Calculated properties

compound; symmetry; system; theory; remark; result
InAgSeS; Cc; CB electrons; r2SCAN + spin-orbit coupling; The undoped crystal's own electrons and holes change the coefficient by 10 μV/K or more up to 10¹⁸ per cm³ at 900 K, and the second set's often at heavier doping and lower temperature too. Those values hang on the gap, and on giving electrons and holes the same relaxation time. r2SCAN usually makes a gap too narrow. HSE06 gives these bands a gap of 1.22 eV; "Seebeck coefficient at 600 K (doping 1e+18 per cm³) -307 μV/K; Seebeck coefficient at 600 K (doping 1e+19 per cm³) -137 μV/K; Seebeck coefficient at 600 K (doping 1e+20 per cm³) -47 μV/K"
Pt-Cd-Zn compound Pt₂CdZn; P4/mmm; CB electrons; r2SCAN + spin-orbit coupling; The undoped crystal's own electrons and holes change the coefficient by 10 μV/K or more up to 10²¹ per cm³ at 300 K, up to 10²¹ at 600 K and up to 10²¹ at 900 K, and the second set's often at heavier doping and lower temperature too. Those values hang on the overlap, and on giving electrons and holes the same relaxation time; "highest power factor over relaxation time (300 K) 0.0035 ×10¹⁰ W/(m K² s); highest power factor over relaxation time (600 K) 0.012 ×10¹⁰ W/(m K² s); highest power factor over relaxation time (900 K) 0.031 ×10¹⁰ W/(m K² s)"